Computed values

low-density a-InGaZnO4 (ρ = 5.53 g/cm³), O atom (bonded to 4 In at 2.09 to 2.45 Å), defect-free, melt-quenched sample 2 | LAK on r2SCAN geometries (remark: such values missed their lab check; a learned potential made the glass) | electric quadrupole coupling constant C_Q of the O-17 nucleus -2.81 MHz
intermediate in the aqueous cleavage of the Ga-As bond of Ga(OH)2(H2O)-AsH2 (a cluster model of GaAs) by water, 4 further explicit waters, in pure water, hydrolysis; at this point: with the bond whole and no new group other than water on the metal | ωB97M-V/SMD//B3LYP-D4 | Ga-As Wiberg bond order (bond to the leaving group) 0.69 | IAO charge on the central Ga atom 1.20 e | IAO-derived partial atomic charge on the As being displaced 0.41 e
wurtzite GaN [P63mc], Ge on N's site, charge +2, spin 3/2, about C3v symmetry, nucleus: Ga with 4 N at 1.92 to 1.96 Å, 5.0 Å from the atom with the most spin, mean of 6 alike | HSE06 (remark: the isotropic part lacks core polarization) | isotropic hyperfine parameter a(⁶⁹Ga) 3.11 MHz | ⁶⁹Ga anisotropic hyperfine parameter b (A∥ = a + 2b) 1.34 MHz
the fcc Rh(111) / 3 atomic planes of N-terminated rock-salt TiN(111) / fcc Rh(111) junction, listed from the bottom up, matched at 9:7:9 surface cells, strained by up to 1.2%, each crystal's close-packed rows turned from the last one's by 19° then 19°, the two leads aligned | PBEsol + Landauer transport (remark: the same calculation in r2SCAN missed its lab check on sharp joins of pure metals; an idealized interface) | resistance-area product 2.21 fΩ m² | mean reflection coefficient for electrons 82.8 % | Landauer conductance per unit cross-sectional area 0.3746 ×10¹⁵ S/m²
CF4 adsorbed at the hydroxylated (001) surface of anatase TiO2, with a terminal OH density of 4.7 nm⁻², coverage 0.78 × 10¹⁴ cm⁻², molecular state | r2SCAN+rVV10 (remark: the real surface's reconstruction is left out) | E_def(surface) 0.00 eV | adsorbate distortion energy 0.00 eV | adsorbate-surface interaction energy E_int at the adsorbed geometry -0.28 eV | nonlocal dispersion component of E_ads -0.17 eV | change in zero-point vibrational energy on adsorption 0.01 eV | maximum harmonic frequency of the adsorbate 1252 cm-1
hydroxylated bixbyite In2O3(111) surface with a bridging OH density of 3.4 nm⁻², reaction O-H* + SiMe3(NMe2) → O-SiMe3* + HNMe2 (first ligand exchange), 1.78 nm² simulation cell | HSE06-D3(BJ)//r2SCAN+rVV10 (remark: not checked against measurements) | precursor-state adsorption energy before reaction (negative = bound) -1.06 eV | energy of the separated products relative to the separated reactants -0.37 eV | energy change from the separated reactants to the separated products, at the energetically preferred site found -1.17 eV | reaction energy excluding product desorption (separated reactants to adsorbed products) -0.95 eV | desorption energy of the gaseous product 0.58 eV
LuOs3B2 [P6/mmm], r2SCAN structure | r2SCAN with spin–orbit coupling | ⟨v_F⟩ 4.08 ×10⁵ m/s
gas-phase reaction Si(NH2)(NMe2)3 → Si(NMe2)3 + NH2 | PBE0-D3(BJ) | interatomic distance from silicon to the nitrogen atom of the leaving ligand in the reactant 1.719 Å | total Mayer-Wiberg bond order to the leaving ligand 0.84 | relaxed bond stiffness (inverse compliance) of the bond being cleaved 383 N/m | total Bader charge of the departing ligand in the reactant complex -0.79 e | non-ZPE-corrected dissociation energy to fragments in their unrelaxed geometries 469 kJ/mol
polycrystalline fcc Ir interconnect line with a 1 nm nonconducting liner, trench twice as deep as wide, 295 K, diffuse walls, no grain boundaries | LAK + a Boltzmann-Landauer line model (remark: not checked against measurements; some of the line model's inputs missed their lab checks; the functionals differ widely on the bulk resistivity) | R/L (w_trench = 12 nm) 385 Ω/μm
gaseous CH2BrI, name: bromoiodomethane | ωB97X-D3(BJ) | ZPE 0.768 eV | lowest normal-mode frequency (harmonic) 147 cm-1 | largest harmonic wavenumber 3247 cm-1
the gas-phase dissociative electron attachment e⁻ + Mg(NH2)(NEtMe) → Mg(NEtMe) + NH2⁻ | r2SCAN-D4//ωB97X-D3(BJ) (remark: not checked against measurements) | thermodynamic threshold (T = 0 K) 2.82 eV
a perfect crystal of CsCl-type IrAl, pulled normal to (111) at 0 K with the lateral lattice held and no shear, in its smallest cell, which allows no slip, tension positive | RPBE | normal stress at 18% strain 29.0 GPa | normal stress at 21% strain 29.8 GPa | normal stress at 24% strain 30.4 GPa | normal stress at 27% strain 30.7 GPa | normal stress at 30% strain 30.7 GPa | normal stress at 30.75% strain 30.7 GPa
O interstitial near the amorphous HfO2/amorphous In3GaZn2O8 interface, 5.8 Å into the amorphous In3GaZn2O8 from interface 2, bonded to 1 O at charge +2, bonded to 1 Ga + 2 In + 1 Zn at charge -2 | TASK (remark: one site in one model; the glass itself may hold the carrier; the defect moves or rebonds away from this site; not converged with the cell's size; the same calculation in HSE06 missed its lab check) | 0/-2 trap level above the valence band edge of amorphous In3GaZn2O8 0.72 eV
short-circuited Pt(001)/wurtzite AlN(0001)/Pt(001) capacitor, 8 cation layers, fcc platinum pseudomorphic to the film, single ferroelectric domain, abrupt junctions | RPBE on r2SCAN+rVV10 geometries (remark: the same calculation in HSE06 missed its lab check) | electron injection barrier at the electrode from which the polarization points away 3.00 eV | n-type SBH (polarization into the interface) 3.15 eV | hole barrier Φ_h at the interface with negative bound polarization charge 1.34 eV | depth of the valence-band maximum below the electrode Fermi level (P toward the interface) 1.19 eV
Si dangling bond (three O back bonds) near the SiO2/Si(001) interface (model 3), at a depth of 3.6 Å in amorphous SiO2 from interface 2 | r2SCAN (remark: one site in one model; one charge is only metastable; the same calculation in HSE06 missed its lab check) | Fermi energy relative to the Si VBM at which charge states +1 and 0 are equally stable -0.27 eV
strained Si0.5Ge0.5(001)-(2×1):H, lattice-matched in plane to Si (−2.0%), with the reaction site excluded from the H coverage, reaction Cl* + H* → HCl(g) (recombinative desorption) at the two atoms of one dimer (Si-Cl and Si-H), 2.36 nm² simulation cell | r2SCAN+rVV10 (remark: one random arrangement of the alloy) | difference in zero-point energy between the separated products and the reactant state (products minus reactant) -0.08 eV
gas-phase reaction Al(C2H5)2(hfac) → AlH(C2H5)(hfac) + C2H4, hfac: hexafluoroacetylacetonate | RPBE//PBE0-D3(BJ) (remark: not checked against measurements) | ΔH_298K of reaction 97.4 kJ/mol
Si2H6 adsorbed on TiN(111), with a full layer of O in the places of the next N, coverage 1.08 per nm², intact | r2SCAN+rVV10 (remark: an idealized termination; at best metastable, as a reacted form is lower in r2SCAN+rVV10) | shortest nonbonded Si···Ti distance between adsorbate Si and surface Ti 4.20 Å | largest adsorption-induced change in Si-Si bond length 0.012 Å | largest change in Si-H bond length on adsorption 0.001 Å
gas-phase reaction InCl3(NMe3) → InCl3 + NMe3 | PBE0-D3(BJ) | interatomic distance from indium to the nitrogen atom of the leaving ligand in the reactant 2.278 Å | total Mayer-Wiberg bond order to the leaving ligand 0.38 | relaxed bond stiffness (inverse compliance) of the bond being cleaved 110 N/m | total Bader charge of the departing ligand in the reactant complex 0.16 e | non-ZPE-corrected dissociation energy to fragments in their unrelaxed geometries 176 kJ/mol
bromellite (beryllium monoxide), titanium substitutional on beryllium | DD-RSH-CAM | closest titanium–oxygen distance, charge state -1 1.97 Å | Δr(Ti) from the lattice site, q = -1 0.17 Å | closest titanium–oxygen distance, charge state -4 1.92 Å | Δr(Ti) from the lattice site, q = -4 0.48 Å
the gas-phase dissociative ionization e⁻ + IrO → Ir + O⁺ + 2 e⁻ | PBE0-D3(BJ)//ωB97X-D3(BJ) (remark: not checked against measurements; includes a large, rough spin-orbit shift; a ground state's spin is unsure) | thermodynamic threshold (T = 0 K) 18.40 eV
intact Al–O bond near the amorphous Al2O3/amorphous In3GaZn2O8 interface, 2.8 Å into the amorphous Al2O3 from interface 2, total charge 0, reaction: among the atoms of Al-O + HF, a step that breaks O-Al, Al-O, Al-O and O-H and forms Al-O, Al-O and O-H | RPBE (remark: one path at one site in one model; a more direct path may be much lower; an end point may not be fully relaxed; more than one step, with one saddle converged; not checked against measurements) | E_a,fwd 0.62 eV | reverse barrier 0.73 eV
alpha-aluminum(III) oxide [R-3c], zinc substitutional on aluminum, charge 0, spin 1/2, about C1 symmetry, nucleus: O with 3 Al at 1.85 to 1.94 Å and 1 Zn at 2.11 Å, 2.6 Å from the atom with the most spin | r2SCAN on HSE06 geometries | C_Q(¹⁷O) 2.47 MHz | site spin magnetisation (Voronoi-cell integration) 0.088 electrons
amorphous In-Ga-Zn-O (In:Ga:Zn = 2:1:2), Zn atom (neighbours O at 1.90 and 1.98 Å; H at 1.61 Å; nearest metal In at 2.82 Å; 1.61 Å from the defect) at an O vacancy holding one H (charge 0; as H on metal; the missing O was bonded to 2 In and 1 Zn; nearest metals Zn at 1.8 Å, In at 2.1 Å, In at 2.4 Å, Zn at 2.9 Å and Ga at 3.6 Å) | HSE06 on r2SCAN geometries (remark: not checked against measurements; a learned potential made the glass; the isotropic part lacks core polarization; this form is never the stable one in HSE06) | isotropic value of the ⁶⁷Zn hyperfine A tensor 131 MHz | ⁶⁷Zn hyperfine principal value (smallest in magnitude) 119 MHz | ⁶⁷Zn HFC tensor principal value of intermediate magnitude 120 MHz | principal value of A(⁶⁷Zn) with the largest magnitude 153 MHz
cubic diamond (carbon), substitutional selenium atom, q = +2, defect density 1×10²⁰ cm⁻³, without phonon-carrier scattering | HSE06 (partly with r2SCAN force constants) + T-matrix and Boltzmann transport (remark: the same calculation in r2SCAN missed its lab check on dopants that give free carriers; from a small supercell, whose images affect the defect strongly) | LTC at 300 K with the defect modelled solely by its mass difference ΔM 641 W/mK | κ_L (300 K, defect IFC perturbation only) 1450 W/mK
CH3CH(CH3)NCH(ads) → CH3CH(CH2)NCH(ads) + H(ads) on CoAl(110) with mixed Al/Co termination | rev-vdW-DF2 (remark: not checked against measurements) | energy of reaction with all species adsorbed separately -0.13 eV
gas-phase reaction MoCp2 + HOSiH2OSiH2OH → MoH(OSiH2OSiH2OH)Cp2, second reactant: a molecular model of a pair of neighbouring silanols; surface modeled: silica | PBE0-D3(BJ)//ωB97X-D3(BJ) (remark: not checked against measurements; a proton relay through the neighboring OH wasn't searched, and can be far lower) | transition-state enthalpy relative to the separated reactants at 298 K for the triplet pathway 59.4 kJ/mol
amorphous In-Ga-Zn-O (In:Ga:Zn = 3:1:1), O atom (bonded to 4 In; 3.29 Å from the defect) at an O vacancy holding one H (charge +1; as H on metal; the missing O was bonded to 2 In and 1 Zn; nearest metals In at 1.9 Å, In at 2.2 Å, Zn at 3.0 Å, Ga at 3.2 Å and In at 3.7 Å) | HSE06 on r2SCAN geometries (remark: such values missed their lab check; a learned potential made the glass; includes a lasting rearrangement of the glass) | electric quadrupole coupling constant C_Q of the O-17 nucleus 1.86 MHz
(22-45)[1-100] symmetric tilt grain boundary in hcp Ru | RPBE (remark: not checked against measurements) | work of separation (W_sep) 4.13 J/m²
gas-phase dissociative electron attachment e⁻ + Zr(allyl)Cl3 → Zr(allyl)Cl2⁻ + Cl | PBE0-D3(BJ)//ωB97X-D3(BJ) (remark: not checked against measurements) | thermodynamic threshold (T = 0 K) 3.07 eV
gas-phase dissociation PH(OMe) → P(OMe) + H | B2GP-PLYP-D3(BJ)//ωB97X-D3(BJ) (remark: not checked against measurements) | D_0 3.03 eV
nitrogen-doped diamond (Fd-3m, 1.56% of C sites substituted, 2.8×10²¹ cm⁻³), periodic doping, neutral charge state, lattice vectors held at pristine r2SCAN values, 3m symmetry at the dopant, SOC off | r2SCAN (remark: not checked against measurements; one dopant per cell can't show mixed charge states) | host-band free-carrier count per dopant 0.00